## chalcopyrite zinc tin nitride, valence-band holes
r2SCAN + spin-orbit coupling results
remark: The undoped crystal's own electrons and holes change the coefficient by 10 μV/K or more up to 10¹⁹ per cm³ at 600 K and up to 10²⁰ at 900 K, and the second set's often at heavier doping and lower temperature too. Those values, of which some even have their sign reversed, hang on the gap, and on giving electrons and holes the same relaxation time. r2SCAN usually makes a gap too narrow. HSE06 gives these bands a gap of 1.18 eV
Seebeck coefficient at 300 K (doping 1e+18 per cm³): 630 μV/K
Seebeck coefficient at 300 K (doping 1e+19 per cm³): 433 μV/K
Seebeck coefficient at 300 K (doping 1e+20 per cm³): 241 μV/K
Seebeck coefficient at 300 K (doping 1e+21 per cm³): 84 μV/K

## VCu3Te3Se (R3m, no. 160), valence-band holes
HSE06 + spin-orbit coupling results
Seebeck coefficient at 300 K (doping 1e+18 per cm³): 383 μV/K
Seebeck coefficient at 300 K (doping 1e+19 per cm³): 194 μV/K
Seebeck coefficient at 300 K (doping 1e+20 per cm³): 66 μV/K
Seebeck coefficient at 300 K (doping 1e+21 per cm³): 43 μV/K

## silver mercury aluminum selenide (AgHg2AlSe4) (I-42m, no. 121), valence-band holes
HSE06 + spin-orbit coupling results
Seebeck coefficient at 300 K (doping 1e+18 per cm³): 563 μV/K
Seebeck coefficient at 300 K (doping 1e+19 per cm³): 368 μV/K
Seebeck coefficient at 300 K (doping 1e+20 per cm³): 188 μV/K
Seebeck coefficient at 300 K (doping 1e+21 per cm³): 78 μV/K

## NdVO4 (neodymium orthovanadate) (I4_1/amd, no. 141), valence-band holes
HSE06 results
Seebeck coefficient at 300 K (doping 1e+18 per cm³): 772 μV/K
Seebeck coefficient at 300 K (doping 1e+19 per cm³): 574 μV/K
Seebeck coefficient at 300 K (doping 1e+20 per cm³): 377 μV/K
Seebeck coefficient at 300 K (doping 1e+21 per cm³): 191 μV/K

## barium magnesium arsenide (Ba2MgAs2) (Cmc2_1, no. 36), valence-band holes
r2SCAN + spin-orbit coupling results
remark: The undoped crystal's own electrons and holes change the coefficient by 10 μV/K or more up to 10¹⁸ per cm³ at 900 K, and the second set's often at heavier doping and lower temperature too. Those values hang on the gap, and on giving electrons and holes the same relaxation time. r2SCAN usually makes a gap too narrow. HSE06 gives these bands a gap of 1.40 eV
Seebeck coefficient at 300 K (doping 1e+18 per cm³): 448 μV/K
Seebeck coefficient at 300 K (doping 1e+19 per cm³): 258 μV/K
Seebeck coefficient at 300 K (doping 1e+20 per cm³): 112 μV/K
Seebeck coefficient at 300 K (doping 1e+21 per cm³): 38 μV/K

## Y2SeS2 (Immm, no. 71), valence-band holes
r2SCAN + spin-orbit coupling results
Seebeck coefficient at 300 K (doping 1e+18 per cm³): 554 μV/K
Seebeck coefficient at 300 K (doping 1e+19 per cm³): 358 μV/K
Seebeck coefficient at 300 K (doping 1e+20 per cm³): 176 μV/K
Seebeck coefficient at 300 K (doping 1e+21 per cm³): 62 μV/K

## potassium platinum hydride (K2PtH4) (P4_2/mnm, no. 136), electrons in the conduction band
r2SCAN + spin-orbit coupling results
Seebeck coefficient at 300 K (doping 1e+18 per cm³): -587 μV/K
Seebeck coefficient at 300 K (doping 1e+19 per cm³): -390 μV/K
Seebeck coefficient at 300 K (doping 1e+20 per cm³): -204 μV/K
Seebeck coefficient at 300 K (doping 1e+21 per cm³): -69 μV/K

## zirconium tin sulfide (Zr3Sn2S8) (C2/m, no. 12), valence-band holes
r2SCAN + spin-orbit coupling results
remark: The undoped crystal's own electrons and holes change the coefficient by 10 μV/K or more up to 10¹⁸ per cm³ at 600 K and up to 10¹⁹ at 900 K, and the second set's often at heavier doping and lower temperature too. Those values hang on the gap, and on giving electrons and holes the same relaxation time. r2SCAN usually makes a gap too narrow. HSE06 gives these bands a gap of 1.03 eV
Seebeck coefficient at 300 K (doping 1e+18 per cm³): 500 μV/K
Seebeck coefficient at 300 K (doping 1e+19 per cm³): 305 μV/K
Seebeck coefficient at 300 K (doping 1e+20 per cm³): 128 μV/K
Seebeck coefficient at 300 K (doping 1e+21 per cm³): 47 μV/K